compound  space group  system  functional  mean density of states in a window of roughly ±0.2 eV centred on E_F [states/eV per atom]
V5Al3(100) surface  I-4m2, tetragonal  slab thickness = 9.2 Å  HSEsol  0.503
Nb2Co3Sn  -  (10-10) thin film, approximately 9 Å thick, indexed in the ordered unit cell, with Pt on the outermost Co sites  HSE06  0.616